First-principles data

| Crystal | Space group | Case | Theory | Clamped-ion permittivity ε∞ used for AMSET transport calculations |
|---|---|---|---|---|
| Co3Ge3RhSn3Te6 | R-3 | - | perturbation theory (r2SCAN) | 22.2 |
| Au3InO6 | R-3m | temperature: 900, bands: hse06, carriers: electrons, doping: 19 | perturbation theory (r2SCAN) | 5.3 |
| In2MgO6Sn | R3 | temperature: 300, bands: hse06, carriers: electrons, doping: 19 | perturbation theory (r2SCAN) | 4.0 |
| LaScTe3 | Pnma | temperature: 600, bands: hse06, carriers: electrons, doping: 19 | perturbation theory (r2SCAN) | 10.9 |